When a (11-20) slab of CdBaOS (~8 Å thick, indexed on the ordered crystal's axes, outermost Ba replaced by Ca) is calculated with HISS+SOC, the electron affinity (EA) is 2.65 eV.

When Sb substituting for Ta in TaO (space group Pm-3m) (1 in 12) is calculated with r²SCAN (remark: doubtful: the average over energy may be far from the value at the Fermi level itself, and can even change the other way), the N(E) within ~0.4 eV of E$_{F}$ is 0.257 states/eV per atom.